According to r2SCAN+rVV10, Zn adatom on a free-standing 1H-MoTe2 monolayer containing a single top-layer Te vacancy (adsorbed from below) (remark: this method missed its lab check) has a height above the sheet's mid-plane of -4.60 Å.
At the r2SCAN+rVV10 level, Cd adatom on a free-standing 1H-MoTe2 monolayer containing a single top-layer Te vacancy (saddle-point geometry for through-sheet diffusion) shows a height above the sheet's mid-plane of -2.68 Å, a Bader charge of Cd of 0.46 e, a Hirshfeld moment of Cd of 0.01 μB, a net spin moment of 0.0 μB, a shortest Cd-Te distance of 2.63 Å and a deformation energy of the sheet of 2.92 eV.
According to r2SCAN+rVV10, GaS monolayer, free-standing, with one top-side S point vacancy and one Ca atom (adsorbed from below) (remark: this method missed its lab check) has a height above the sheet's mid-plane of -3.93 Å.
According to r2SCAN+rVV10, Nb/1H-WS2 free-standing monolayer with two adjacent top-face S monovacancies (one Nb atom) (saddle-point geometry for through-sheet diffusion) has a height above the sheet's mid-plane of -2.23 Å, a Bader charge of Nb of 1.22 e, a Hirshfeld moment of Nb of 0.67 μB, a net spin moment of 1 μB, a shortest Nb-S distance of 2.21 Å and a shortest Nb-W distance of 2.73 Å.